Computed values

1. orthorhombic Mg₃HfTi₂Ir₃Al₃ (Imm2, #44): DFT (LDA) (remark: doubtful: it includes the strain energy of another functional's geometry) excess enthalpy over a mechanical mixture of F-43m MgTiIrAl and F-43m MgHfIrAl 2.033 meV atom⁻¹